Simulation summary

harmonic transition-state theory on RPBE//rev-vdW-DF2 run on formation of H* and O* from OH* on the Ru/Si-terminated (110) slab of RuSi in its CsCl-type phase finished: log10 of the forward rate coefficient in s⁻¹ at 200 °C = -2.3, log10 of the forward rate coefficient in s⁻¹ at 300 °C = 0.2, log10 of the forward rate coefficient in s⁻¹ at 400 °C = 2.0, log10 of the reverse rate coefficient in s⁻¹ per surface site at 300 °C, for unit coverages of the reacting species = 2.7
harmonic transition-state theory on r2SCAN+rVV10//rev-vdW-DF2 run on splitting of surface-bound NH into hydrogen and nitrogen adatoms on the (111) face of rhodium already carrying 7.9 NH per square nanometer, surface cell area 1.01 nm² (remark: the same calculation in rev-vdW-DF2 missed its lab check on clean surfaces' barriers; the layer rearranges into a higher form than its reference, and a lower one may exist; the slab's lower magnetic state isn't used) finished: log10 of the forward rate coefficient in s⁻¹ at 200 °C = 1.8, log10 of the forward rate coefficient in s⁻¹ at 300 °C = 3.8, log10 of the forward rate coefficient in s⁻¹ at 400 °C = 5.3, log10 of the reverse rate coefficient in s⁻¹ per surface site at 300 °C, for unit coverages of the reacting species = 4.8
harmonic transition-state theory on r2SCAN+rVV10//rev-vdW-DF2 run on reaction Cu(cod)* + O* → Cu* + cyclo[CH(O)CH2CH2CHCHCH2CH2CH]* on Cu(111), cod: 1,5-cyclooctadiene (remark: the same calculation in rev-vdW-DF2 missed its lab check on barriers; the saddle is only one stage's, and another may be higher; the barrier may be too low, as DFT didn't follow the whole path; DFT didn't follow the whole path) finished: log10 of the forward reaction rate per site in s⁻¹ at unit coverages and 200 °C = -2.2, log10 of the forward reaction rate per site in s⁻¹ at unit coverages and 300 °C = 0.2, log10 of the forward reaction rate per site in s⁻¹ at unit coverages and 400 °C = 1.9, log10 of the reverse rate coefficient in s⁻¹ per surface site at 300 °C, for unit coverages of the reacting species = 9.9
harmonic transition-state theory on rev-vdW-DF2 run on the reaction PF3* → PF2* + F* on Al/Co-terminated CoAl(110) (remark: this method missed its lab check on barriers) finished: log10 of the forward rate coefficient in s⁻¹ at 200 °C = 4.8, log10 of the forward rate coefficient in s⁻¹ at 300 °C = 6.3, log10 of the forward rate coefficient in s⁻¹ at 400 °C = 7.4, log10 of the reverse rate coefficient in s⁻¹ per surface site at 300 °C, for unit coverages of the reacting species = 2.3, log10 of the reactive uptake coefficient per gas-surface collision at T = 300 °C = 0.0
harmonic transition-state theory on rev-vdW-DF2 run on HF* + * → F* + H* on Si-terminated CoSi2(111), with * a surface site (remark: this method missed its lab check on barriers) finished: log10 of the forward rate coefficient in s⁻¹ at 200 °C = 9.7, log10 of the forward rate coefficient in s⁻¹ at 300 °C = 10.0, log10 of the forward rate coefficient in s⁻¹ at 400 °C = 10.3, log10 of the reverse rate coefficient in s⁻¹ per surface site at 300 °C, for unit coverages of the reacting species = 0.4, log10 of the reactive uptake coefficient per gas-surface collision at T = 300 °C = -2.0
harmonic transition-state theory on r2SCAN+rVV10//rev-vdW-DF2 run on SiCl3F* dissociation to SiCl2F* + Cl* over the hexagonal MoSi2(10-11) surface with Si termination (remark: the same calculation in rev-vdW-DF2 missed its lab check on barriers) finished: log10 of the forward rate coefficient in s⁻¹ at 200 °C = 2.7, log10 of the forward rate coefficient in s⁻¹ at 300 °C = 4.3, log10 of the forward rate coefficient in s⁻¹ at 400 °C = 5.5, log10 of the reverse rate coefficient in s⁻¹ per surface site at 300 °C, for unit coverages of the reacting species = -3.1, log10 of the reactive uptake coefficient per gas-surface collision at T = 300 °C = -8.5
harmonic transition-state theory on RPBE//rev-vdW-DF2 run on Al(CH3)2(a) + RuCl4(a) → Al(CH3)2Cl(a) + RuCl3(a) on a Ru(0001) surface (remark: only an estimate, as no saddle converged) finished: log10 of the forward reaction rate per site in s⁻¹ at unit coverages and 200 °C = 5.6, log10 of the forward reaction rate per site in s⁻¹ at unit coverages and 300 °C = 6.8, log10 of the forward reaction rate per site in s⁻¹ at unit coverages and 400 °C = 7.7, log10 of the reverse rate coefficient in s⁻¹ per surface site at 300 °C, for unit coverages of the reacting species = 10.4
harmonic transition-state theory on RPBE//rev-vdW-DF2 run on PF3(a) → PF2(a) + F(a) on RhAl(110)-Al/Rh finished: log10 of the forward rate coefficient in s⁻¹ at 200 °C = 2.8, log10 of the forward rate coefficient in s⁻¹ at 300 °C = 4.7, log10 of the forward rate coefficient in s⁻¹ at 400 °C = 6.0, log10 of the reverse rate coefficient in s⁻¹ per surface site at 300 °C, for unit coverages of the reacting species = 2.6, log10 of the reactive uptake coefficient per gas-surface collision at T = 300 °C = -2.1
harmonic transition-state theory on rev-vdW-DF2 run on the reaction Si2H6* + Cl* → SiH3SiH2* + HCl* on Ni/Si-terminated NiSi(111) (remark: this method missed its lab check on barriers) finished: log10 of the forward reaction rate per site in s⁻¹ at unit coverages and 200 °C = 1.0, log10 of the forward reaction rate per site in s⁻¹ at unit coverages and 300 °C = 3.2, log10 of the forward reaction rate per site in s⁻¹ at unit coverages and 400 °C = 4.8, log10 of the reverse rate coefficient in s⁻¹ per surface site at 300 °C, for unit coverages of the reacting species = 6.7
harmonic transition-state theory on r2SCAN+rVV10//rev-vdW-DF2 run on step in which adsorbed MoF6 and adsorbed Al react to give adsorbed MoF5 and adsorbed AlF on Mo(111) (remark: the same calculation in rev-vdW-DF2 missed its lab check on barriers; further bonds break past the saddle) finished: log10 of the forward reaction rate per site in s⁻¹ at unit coverages and 200 °C = 2.1, log10 of the forward reaction rate per site in s⁻¹ at unit coverages and 300 °C = 3.7, log10 of the forward reaction rate per site in s⁻¹ at unit coverages and 400 °C = 4.9, log10 of the reverse rate coefficient in s⁻¹ per surface site at 300 °C, for unit coverages of the reacting species = -16.9
harmonic transition-state theory on optB88-vdW//rev-vdW-DF2 run on surface reaction Ta(CH3C(CH2)CH3)F4(ads) → TaF4(ads) + CH3C(CH2)CH3(ads) on Al-terminated Al3Ta(110) (remark: the same calculation in rev-vdW-DF2 missed its lab check on barriers; the barrier may be too low, as DFT didn't follow the whole path) finished: log10 of the forward rate coefficient in s⁻¹ at 200 °C = 4.5, log10 of the forward rate coefficient in s⁻¹ at 300 °C = 6.0, log10 of the forward rate coefficient in s⁻¹ at 400 °C = 7.1, log10 of the reverse rate coefficient in s⁻¹ per surface site at 300 °C, for unit coverages of the reacting species = 4.4
harmonic transition-state theory on RPBE//rev-vdW-DF2 run on SiClI3(a) → SiI3(a) + Cl(a) on CoSi(100)-Co/Si (remark: an adsorbate has partly split) finished: log10 of the forward rate coefficient in s⁻¹ at 200 °C = 2.0, log10 of the forward rate coefficient in s⁻¹ at 300 °C = 3.9, log10 of the forward rate coefficient in s⁻¹ at 400 °C = 5.2
harmonic transition-state theory on rev-vdW-DF2 run on I atom transfer from adsorbed SiBr3I to the Si-terminated Mo3Si(110) surface, leaving SiBr3* (remark: this method missed its lab check on barriers; DFT didn't follow the whole path) finished: log10 of the forward rate coefficient in s⁻¹ at 200 °C = 12.3, log10 of the forward rate coefficient in s⁻¹ at 300 °C = 12.3, log10 of the forward rate coefficient in s⁻¹ at 400 °C = 12.3, log10 of the reverse rate coefficient in s⁻¹ per surface site at 300 °C, for unit coverages of the reacting species = -2.2, log10 of the reactive uptake coefficient per gas-surface collision at T = 300 °C = 0.0
harmonic transition-state theory on optB88-vdW//rev-vdW-DF2 run on CH2CC(O)CCHCHC(ads) → CHCC(O)CCHCHC(ads) + H(ads) on the Ir(111) surface (remark: the same calculation in rev-vdW-DF2 missed its lab check on barriers) finished: log10 of the forward rate coefficient in s⁻¹ at 200 °C = 8.1, log10 of the forward rate coefficient in s⁻¹ at 300 °C = 8.9, log10 of the forward rate coefficient in s⁻¹ at 400 °C = 9.5, log10 of the reverse rate coefficient in s⁻¹ per surface site at 300 °C, for unit coverages of the reacting species = 6.9
harmonic transition-state theory on optB88-vdW//rev-vdW-DF2 run on TiF2* → TiF* + F* on C49 TiSi2(021) (Si-terminated, a < c < b setting) (remark: the same calculation in rev-vdW-DF2 missed its lab check on barriers; the surface itself rearranges) finished: log10 of the forward rate coefficient in s⁻¹ at 200 °C = 6.6, log10 of the forward rate coefficient in s⁻¹ at 300 °C = 7.8, log10 of the forward rate coefficient in s⁻¹ at 400 °C = 8.6
harmonic transition-state theory on r2SCAN+rVV10//rev-vdW-DF2 run on HCHO(a) → CH2(a) + O(a) on the Si-terminated (112) face of the tetragonal polymorph of WSi2 (remark: the same calculation in rev-vdW-DF2 missed its lab check on barriers; the surface itself rearranges) finished: log10 of the forward rate coefficient in s⁻¹ at 200 °C = 4.2, log10 of the forward rate coefficient in s⁻¹ at 300 °C = 5.8, log10 of the forward rate coefficient in s⁻¹ at 400 °C = 6.9, log10 of the reverse rate coefficient in s⁻¹ per surface site at 300 °C, for unit coverages of the reacting species = -3.9, log10 of the reactive uptake coefficient per gas-surface collision at T = 300 °C = 0.0